At the r2SCAN level, SnGe2SeTe2 in P-3m1, trigonal shows a lattice constant a of 4.227 Å, a unit-cell parameter c of 10.39 Å, a crystal density of 6.178 g/cc and a mean distance to the closest neighbouring atom of 2.951 Å.